First-principles data

| formula | system | functional | remark | Ru-O distance in the transition state (breaking bond) [Å] | magnitude of the transition state's imaginary frequency (rigid slab) [cm-1] | net Bader charge on the adsorbate in the transition state [e] | zero-point correction to the forward barrier [eV] |
|---|---|---|---|---|---|---|---|
| RuO₄* dissociation to RuO₃* + O* on NH/Ru(0001) with 5.9 NH species/nm² | A = 1.02 nm² | rev-vdW-DF2 | - | 2.26 | 22 | -2.18 | -0.01 |
| reaction Ru(acac)(CO)2* → Ru(CO)2* + acac* on Ru/Si-terminated CsCl-type RuSi(110) | acac: acetylacetonate | rev-vdW-DF2 | the saddle is mainly another motion than the bond's breaking | 3.31 | 97 | -1.53 | -0.05 |
| Ru(OH)* dissociation to Ru* + OH* over Al-terminated RuAl(100) | - | rev-vdW-DF2 | - | 2.86 | 126 | -2.66 | 0.01 |